Calculated properties

An O atom (bonded to 2 Ga and 2 Zn; to 2 Ga and 1 Zn without the defect; 3.83 Å from the defect) at an O vacancy (charge +2; the missing O was bonded to 1 In and 3 Zn; nearest metals Zn at 2.2 Å, Zn at 2.2 Å, Zn at 2.3 Å, In at 2.4 Å and Zn at 3.0 Å) in amorphous In-Ga-Zn oxide (In:Ga:Zn = 1:3:6) was studied in DFT-r2SCAN (remark: not checked against measurements; a learned potential made the glass; includes a lasting rearrangement of the glass; without the cell's charged background, about 0.2 eV higher per unit of positive charge; with the core hole its sign may differ), where its O 1s binding energy shift without final-state effects, relative to the O average in the defect-free film equals 0.35 eV and its O 1s BE shift (initial state only, same atom, defective minus pristine) equals -0.09 eV.